| Crystal | Symmetry | Case | Method | Remark | Result |
|---|---|---|---|---|---|
| monoclinic HfO₂ | - | O vacancy diffusion, +2 charge state | HSE06 | not checked against measurements | E_m (second-shortest jump, 2.57 Å) 0.34 eV |
| magnesium fluoride MgF₂ | I4₁/amd, #141 | Mgᵢ migration, ion charge: 2, path: the easiest | HSE06 on a learned potential's paths | - | migration barrier 0.61 eV |
| intermetallic CaLaMgZn (101) surface | P4mm, #99 | top layer La, then Zn | r²SCAN | - | WF 2.75 eV |
| La₃SbS₆ | Cmc2₁, #36 | F-for-S substitution (FS), 8b position, fractional coordinates 0.16, 0.02, 0.29, optimal growth conditions for forming the defect | r²SCAN+rVV10 with HSE06 band edges | further charges may be stable | formation energy ΔE_f with the Fermi level at the center of the bandgap 1.18 eV |
| strontium copper antimonide SrCuSb | P6₃/mmc, #194 | Sn-for-Sb substitution (SnSb) | HSE06 | - | acceptor ionization energy (0/−) 0.00 eV; transition level ε(0/−) measured down from the CBM 0.40 eV |
| B20 CoSi | P213 | dilute In solute | r²SCAN | it replaces Si; with a chemical potential of -0.96 eV for the replaced atom | heat of solution ΔH_sol from the pure element 1.86 eV |
| LiHSeO₃ (102) surface | P2₁2₁2₁, #19 | top layer LiHO₂, then O | r²SCAN | - | surface formation energy 0.28 J/m² |
| Sr₃V₀.₅Ru₁.₅O₇ | I4/mmm, #139 | disordered solid solution | r²SCAN+U | - | mean abs. μ_spin in Ru spheres 1.10 μ_B; mean abs. μ_spin in V spheres 0.75 μ_B; mean abs. μ_spin in O spheres 0.11 μ_B |
| olivine LiMgAsO₄ (101) surface | - | top layer half a layer of Li, then 2 O, from the bulk band edges | HSE06 | - | conduction band minimum below the vacuum level 1.62 eV |
| antiperovskite Ca₃BiN | - | C-for-N substitution (CN), in the growth regime where the defect forms most readily | r²SCAN with HSE06 band edges | - | formation energy ΔE_f with the Fermi level at the center of the bandgap 1.14 eV |
| indium selenide In₂Se₅ | C2/c, #15 | - | HSE06 | - | calculated bandgap in the monolayer limit 2.43 eV |
| zirconium titanium nitride ZrTi₃N₄ | Pm3̄m, #221 | (110)-oriented surface, top layer half a layer of Ti₂N₂, then ZrTiN₂ | r²SCAN | - | surface formation energy 2.09 J/m² |